Simulation summary

| crystal | space group | case | method | result |
|---|---|---|---|---|
| Li4Se3S | P3m1, no. 156 | [0001]–[11-20] shear strain: +5.4% | MACE-MPA-0 (machine-learned potential) | elastic strain energy 0.096 meV per atom; shear stress -0.004 GPa |
| SrMgCdN2 | I4mm | on the lattice of SrMgZnN2 | HSE12s | calculated direct band gap 1.405 eV |
| W3Ir5 | Amm2, no. 38 | - | HSE06 | B_0 386 GPa |
| Ge5Si | P3m1, no. 156 | ε_[0001] = -0.8%, uniaxial | r2SCAN | volume 22.2 Å³ per atom |